First-principles data

compound	symmetry	case	theory	result
ScRhPtSn	F-43m	119Sn Mössbauer spectrum	r²SCAN	Sn Mössbauer shift δ (w.r.t. CaSnO<sub>3</sub> or SnO<sub>2</sub>) 1.29 mm/s; electric quadrupole splitting at the tin nucleus 0.00 mm/s
BaAuAl<sub>2</sub>Sn	I4mm	119Sn Mössbauer spectrum	r²SCAN	Sn Mössbauer shift δ (w.r.t. CaSnO<sub>3</sub> or SnO<sub>2</sub>) 1.99 mm/s
Mg<sub>10</sub>TiSnO<sub>8</sub>(BO<sub>3</sub>)<sub>4</sub>	C2/m	119Sn Mössbauer spectrum	r²SCAN	Sn Mössbauer shift δ (w.r.t. CaSnO<sub>3</sub> or SnO<sub>2</sub>) 0.20 mm/s; electric quadrupole splitting at the tin nucleus -1.48 mm/s; tin electric field gradient (V<sub>zz</sub>) 17.5 ×10²¹ V/m²; EFG asymmetry parameter η at the Sn site 0.31
ScZnGaSn	Pmmm	119Sn Mössbauer spectrum	r²SCAN	Sn Mössbauer shift δ (w.r.t. CaSnO<sub>3</sub> or SnO<sub>2</sub>) 1.97 mm/s; electric quadrupole splitting at the tin nucleus -1.34 mm/s; tin electric field gradient (V<sub>zz</sub>) 16.0 ×10²¹ V/m²; EFG asymmetry parameter η at the Sn site 0.24
CaIn2SnCl6	R3	119Sn Mössbauer spectrum	r²SCAN+rVV10	Sn Mössbauer shift δ (w.r.t. CaSnO<sub>3</sub> or SnO<sub>2</sub>) 4.28 mm/s; electric quadrupole splitting at the tin nucleus -0.06 mm/s; tin electric field gradient (V<sub>zz</sub>) 0.70 ×10²¹ V/m²; EFG asymmetry parameter η at the Sn site 0.00
YMg2Pd4Sn	R-3m	119Sn Mössbauer spectrum	r²SCAN	Sn Mössbauer shift δ (w.r.t. CaSnO<sub>3</sub> or SnO<sub>2</sub>) 1.39 mm/s; electric quadrupole splitting at the tin nucleus 0.36 mm/s; tin electric field gradient (V<sub>zz</sub>) -4.35 ×10²¹ V/m²; EFG asymmetry parameter η at the Sn site 0.00
Zr<sub>4</sub>SnSe<sub>8</sub>	R-3m	119Sn Mössbauer spectrum	r²SCAN+rVV10	Sn Mössbauer shift δ (w.r.t. CaSnO<sub>3</sub> or SnO<sub>2</sub>) 3.76 mm/s; electric quadrupole splitting at the tin nucleus 0.08 mm/s; tin electric field gradient (V<sub>zz</sub>) -0.91 ×10²¹ V/m²; EFG asymmetry parameter η at the Sn site 0.00
Ag2AuSn	I-4m2	119Sn Mössbauer spectrum	r²SCAN	Sn Mössbauer shift δ (w.r.t. CaSnO<sub>3</sub> or SnO<sub>2</sub>) 2.26 mm/s; electric quadrupole splitting at the tin nucleus -0.32 mm/s; tin electric field gradient (V<sub>zz</sub>) 3.91 ×10²¹ V/m²; EFG asymmetry parameter η at the Sn site 0.00
Pd<sub>3</sub>SnO<sub>6</sub>	Cmmm	119Sn Mössbauer spectrum	r²SCAN	Sn Mössbauer shift δ (w.r.t. CaSnO<sub>3</sub> or SnO<sub>2</sub>) 0.61 mm/s; electric quadrupole splitting at the tin nucleus -0.65 mm/s; tin electric field gradient (V<sub>zz</sub>) 7.34 ×10²¹ V/m²; EFG asymmetry parameter η at the Sn site 0.65
Sc<sub>2</sub>Pd<sub>4</sub>GaSn	R-3m	119Sn Mössbauer spectrum	r²SCAN	Sn Mössbauer shift δ (w.r.t. CaSnO<sub>3</sub> or SnO<sub>2</sub>) 1.46 mm/s; electric quadrupole splitting at the tin nucleus 0.02 mm/s; tin electric field gradient (V<sub>zz</sub>) -0.27 ×10²¹ V/m²; EFG asymmetry parameter η at the Sn site 0.00
Pt<sub>6</sub>SnBi	P4/mmm	119Sn Mössbauer spectrum	r²SCAN	Sn Mössbauer shift δ (w.r.t. CaSnO<sub>3</sub> or SnO<sub>2</sub>) 1.33 mm/s; electric quadrupole splitting at the tin nucleus 0.26 mm/s; tin electric field gradient (V<sub>zz</sub>) -3.19 ×10²¹ V/m²; EFG asymmetry parameter η at the Sn site 0.00
ordered Rb<sub>2</sub>Mg<sub>0.5</sub>Cd<sub>0.5</sub>Sn	C2/m	119Sn Mössbauer spectrum	r²SCAN	Sn Mössbauer shift δ (w.r.t. CaSnO<sub>3</sub> or SnO<sub>2</sub>) 2.07 mm/s; electric quadrupole splitting at the tin nucleus -0.43 mm/s; tin electric field gradient (V<sub>zz</sub>) 5.16 ×10²¹ V/m²; EFG asymmetry parameter η at the Sn site 0.12
Pu<sub>2</sub>Pt<sub>2</sub>Sn	P4/mbm	119Sn Mössbauer spectrum	r²SCAN	Sn Mössbauer shift δ (w.r.t. CaSnO<sub>3</sub> or SnO<sub>2</sub>) 1.99 mm/s; EFG asymmetry parameter η at the Sn site 0.00
Zr<sub>6</sub>RuSn<sub>2</sub>	P-62m	119Sn Mössbauer spectrum	r²SCAN	Sn Mössbauer shift δ (w.r.t. CaSnO<sub>3</sub> or SnO<sub>2</sub>) 1.72 mm/s; electric quadrupole splitting at the tin nucleus -1.37 mm/s; tin electric field gradient (V<sub>zz</sub>) 16.6 ×10²¹ V/m²; EFG asymmetry parameter η at the Sn site 0.00
LaSn<sub>2</sub>Te<sub>4</sub>	Cmcm	119Sn Mössbauer spectrum	r²SCAN+rVV10	Sn Mössbauer shift δ (w.r.t. CaSnO<sub>3</sub> or SnO<sub>2</sub>) 3.18 mm/s; electric quadrupole splitting at the tin nucleus 0.69 mm/s; tin electric field gradient (V<sub>zz</sub>) -8.25 ×10²¹ V/m²; EFG asymmetry parameter η at the Sn site 0.20
LaCu<sub>2</sub>GaSn	P4/nmm	119Sn Mössbauer spectrum	r²SCAN	Sn Mössbauer shift δ (w.r.t. CaSnO<sub>3</sub> or SnO<sub>2</sub>) 1.76 mm/s; electric quadrupole splitting at the tin nucleus -0.42 mm/s; tin electric field gradient (V<sub>zz</sub>) 5.02 ×10²¹ V/m²; EFG asymmetry parameter η at the Sn site 0.00
YRuRhSn	F-43m	119Sn Mössbauer spectrum	r²SCAN	Sn Mössbauer shift δ (w.r.t. CaSnO<sub>3</sub> or SnO<sub>2</sub>) 1.44 mm/s; electric quadrupole splitting at the tin nucleus 0.00 mm/s
Pd<sub>4</sub>AlSn	Pnma	119Sn Mössbauer spectrum	r²SCAN	Sn Mössbauer shift δ (w.r.t. CaSnO<sub>3</sub> or SnO<sub>2</sub>) 1.64 mm/s; electric quadrupole splitting at the tin nucleus -1.17 mm/s; tin electric field gradient (V<sub>zz</sub>) 13.8 ×10²¹ V/m²; EFG asymmetry parameter η at the Sn site 0.35
Y2SnSe4	Fd-3m	119Sn Mössbauer spectrum	r²SCAN+rVV10	Sn Mössbauer shift δ (w.r.t. CaSnO<sub>3</sub> or SnO<sub>2</sub>) 3.82 mm/s; electric quadrupole splitting at the tin nucleus 0.00 mm/s
Pd14GaSn	P4/mmm	119Sn Mössbauer spectrum	r²SCAN	Sn Mössbauer shift δ (w.r.t. CaSnO<sub>3</sub> or SnO<sub>2</sub>) 1.43 mm/s; electric quadrupole splitting at the tin nucleus 0.22 mm/s; tin electric field gradient (V<sub>zz</sub>) -2.62 ×10²¹ V/m²; EFG asymmetry parameter η at the Sn site 0.00
Sr<sub>2</sub>Y<sub>2</sub>Sn<sub>2</sub>O	I4/mmm	119Sn Mössbauer spectrum	r²SCAN	Sn Mössbauer shift δ (w.r.t. CaSnO<sub>3</sub> or SnO<sub>2</sub>) 1.77 mm/s; electric quadrupole splitting at the tin nucleus 0.20 mm/s; tin electric field gradient (V<sub>zz</sub>) -2.35 ×10²¹ V/m²; EFG asymmetry parameter η at the Sn site 0.00
Cu3SnSeS3	Cm	119Sn Mössbauer spectrum	r²SCAN	Sn Mössbauer shift δ (w.r.t. CaSnO<sub>3</sub> or SnO<sub>2</sub>) 1.74 mm/s; electric quadrupole splitting at the tin nucleus 0.09 mm/s; tin electric field gradient (V<sub>zz</sub>) -1.00 ×10²¹ V/m²; EFG asymmetry parameter η at the Sn site 0.41
Co2NbSn	Fm-3m	119Sn Mössbauer spectrum	r²SCAN	Sn Mössbauer shift δ (w.r.t. CaSnO<sub>3</sub> or SnO<sub>2</sub>) 1.10 mm/s; electric quadrupole splitting at the tin nucleus 0.01 mm/s; tin electric field gradient (V<sub>zz</sub>) -0.091 ×10²¹ V/m²; EFG asymmetry parameter η at the Sn site 0.12
Nb<sub>4</sub>SnB<sub>2</sub>As	P-6m2	119Sn Mössbauer spectrum	r²SCAN	Sn Mössbauer shift δ (w.r.t. CaSnO<sub>3</sub> or SnO<sub>2</sub>) 1.95 mm/s; electric quadrupole splitting at the tin nucleus 2.30 mm/s; tin electric field gradient (V<sub>zz</sub>) -27.7 ×10²¹ V/m²; EFG asymmetry parameter η at the Sn site 0.00